First-principles data

NaMg4Sn2 in P42/mnm / DFT-r2SCAN / volume 25.9 Å³ per atom
ordered MgTe0.25Se0.75 in P-43m / r²SCAN+rVV10 / volume 27.8 Å³ per atom
Hf2Se in P63/mmc / r²SCAN+rVV10 / volume 20.6 Å³ per atom
DyAgIn2 in I4/mmm / DFT-r2SCAN / volume 22.8 Å³ per atom
MgNi4Zn8 in I4/mmm / DFT-r2SCAN / volume 13.4 Å³ per atom
Ca3Cu2Ge3 in Cmcm / DFT-r2SCAN / volume 20.4 Å³ per atom
Ti4Ga5 in I4/mmm / DFT-r2SCAN / volume 15.8 Å³ per atom
Mn2Sn3O8 in P63mc / r²SCAN+U / volume 12.8 Å³ per atom